DFT results

[PET-OMat-S (machine-learned potential)] orthorhombic CdPb₂S₃ (Immm) (remark: without LO-TO splitting): top zone-centre optical mode = 219 cm⁻¹